crystal & symmetry & system & theory & computed E$_{gap}$ [eV] \\
\hline
AlMg$_2$Pd$_5$ (1 0 0) & Pbam & t$_{film}$ = 10.8 Å & HSE06 & 0.00 \\